{"formula": "low-density a-InGaZnO4 (ρ = 5.24 g/cm³)", "case": "O atom (bonded to 2 Ga and 1 Zn; to 2 Ga and 2 Zn without the defect; 2.70 Å from the defect) at an O vacancy holding two H (charge 0; as two H on metals; the missing O was bonded to 2 Ga and 1 Zn; nearest metals Ga at 1.7 Å, Ga at 1.9 Å, Zn at 3.4 Å, In at 3.9 Å and Ga at 4.1 Å)", "xc": "HSE06 on r2SCAN geometries", "remark": "such values missed their lab check; a learned potential made the glass", "NQCC C_Q for ¹⁷O [MHz]": -4.69}